First-principles data

crystal  case  functional  remark  ground-state intrinsic atomic orbital (IAO) charge on the oxygen atom [e]
HfO$_{2}$/SiO$_{2}$ (IL)/Si(001)  O atom (bonded to 2 Si at 1.66 to 1.67 Å with an angle of 166°; 5.5 Å from the defect's centre; 2.8 Å into the amorphous SiO2 from the Si/SiO2 interface at the channel's lower face) at an O vacancy (charge 0; 2.6 Å into the amorphous SiO2 from the SiO2/HfO2 interface nearest the channel's lower face) in a stack  DFT-HSE06  one small model of the interface  -0.89
amorphous HfO2 on amorphous Al2O3  O atom (bonded to 1 H at 1.01 Å, 1 Al at 1.88 Å and 2 Hf at 2.33 to 2.47 Å; bonded to the added H; 1.1 Å into the amorphous HfO2 from the interface) at interstitial H (charge +1; 0.7 Å into the amorphous HfO2 from the interface) in a stack  DFT-HSE06  one small model of the interface; includes a wider rearrangement of the stack  -0.80
SiO2 on Si(111) (model 2)  O atom (bonded to 2 Si at 1.60 to 1.61 Å with an angle of 162°; 4.4 Å from the defect's centre; 1.8 Å into the amorphous SiO2 from the interface) at a Si dangling bond (backed by three Si, a centre of the Pb family) (charge +1; 1.5 Å into the Si from the interface) in a stack  DFT-HSE06  one small model of the interface  -0.91
amorphous Al2O3 on amorphous SiO2  O atom (bonded to 3 Al at 1.79 to 1.90 Å; 3.4 Å from the defect's centre; 3.8 Å into the amorphous Al2O3 from the other interface) at an O vacancy (charge +2; 4.4 Å into the amorphous Al2O3 from the interface) in a stack  DFT-HSE06  one small model of the interface; includes a wider rearrangement of the stack  -0.90
amorphous ZrO2 on amorphous Al2O3  O atom (bonded to 3 Zr at 2.05 to 2.11 Å; 2.3 Å from the defect's centre; 1.6 Å into the amorphous ZrO2 from the interface) at an O vacancy (charge -1; spin moment 1 μB; 1.9 Å into the amorphous ZrO2 from the interface) in a stack  DFT-HSE06  one small model of the interface  -0.76
amorphous HfO$_{2}$ film on amorphous InGa$_{3}$Zn$_{2}$O$_{8}$  O atom (bonded to 2 Ga at 1.84 to 1.93 Å and 1 Hf at 2.14 Å; 3.2 Å from the defect's centre; 0.6 Å into the amorphous InGa3Zn2O8 from the interface) at a Ga vacancy with added H (charge -2; 3.0 Å into the amorphous InGa3Zn2O8 from the interface) in a stack  DFT-HSE06  one small model of the interface; includes a wider rearrangement of the stack; an unsure alignment  -0.82
amorphous Al$_{2}$O$_{3}$ on ($\bar{2}$01) β-Ga$_{2}$O$_{3}$  O atom (bonded to 1 H at 1.00 Å and 2 Al at 1.76 to 1.80 Å; bonded to the added H; 1.2 Å into the amorphous Al2O3 from the interface) at an O vacancy with added H (charge +3; 1.6 Å into the amorphous Al2O3 from the interface) in a stack  DFT-HSE06  one small model of the interface; the glass has partly ordered; includes a wider rearrangement of the stack; atoms move off their sites; the passivant doesn't stay bonded at the defect  -0.79
amorphous Al$_{2}$O$_{3}$ film on amorphous InGaZn$_{4}$O$_{7}$  O atom (bonded to 1 H at 0.99 Å, 1 Zn at 1.97 Å and 1 In at 2.16 Å; bonded to the added H; 6.3 Å into the amorphous InGaZn4O7 from the interface) at N on O's site with added H (charge +3; spin moment 1 μB; 5.8 Å into the amorphous InGaZn4O7 from the interface) in a stack  DFT-HSE06  one small model of the interface; includes a wider rearrangement of the stack; atoms move off their sites  -0.97
Al$_{2}$O$_{3}$/As-terminated In$_{0.5}$Ga$_{0.5}$As(001)  added O atom (bonded to 1 As at 1.79 Å and 1 In at 2.08 Å with an angle of 125°; 1.5 Å into the In0.5Ga0.5As from the interface) at an As dangling bond (backed by one As, one Ga and one In) with O in place of the As (charge 0; 1.5 Å into the In0.5Ga0.5As from the interface) in a stack  DFT-HSE06  one small model of the interface; the alloy is an ordered stand-in  -0.84
amorphous HfO$_{2}$ film on amorphous In$_{3}$GaZn$_{2}$O$_{8}$  O atom (bonded to 3 In at 2.17 to 2.42 Å and 1 Hf at 2.21 Å; 5.0 Å from the defect's centre; 1.1 Å into the amorphous In3GaZn2O8 from the interface) at an O vacancy (charge 0; 0.1 Å into the amorphous HfO2 from the interface) in a stack  DFT-HSE06  one small model of the interface  -0.85